DFT results

With DFT (r2SCAN), we obtain for WNbC (#129) an electronic density of states near the Fermi level (within about 0.2 eV) of 0.445 states/eV per atom.
With DFT-PBEsol, we obtain for GaAlAu (#216) (1 + 1 superlattice) an electronic density of states near the Fermi level (within about 0.4 eV) of 0.291 states/eV per atom, a VRH shear modulus G of 28.47 GPa, a polycrystalline Young's modulus (Hill) of 78.31 GPa, a maximum zone-centre vibrational frequency of the computational cell of 231.8 1/cm, an unscreened plasma energy averaged over polarisation directions of 7.834 eV and a direction-averaged resistivity scaling figure of merit (ρ0λ) of 10.05 10⁻¹⁶ Ω m².
With PET-OMAD-S (machine-learned potential), we obtain for ordered Cs0.75K0.25Br (#221) a bulk modulus B0 of 13 GPa.
Calculations on MoHfCO (#156) with PET-OMAD-S (machine-learned potential) yield a frequency of the lowest Γ-point optical mode (negative values denote imaginary frequencies) of 135.3 1/cm.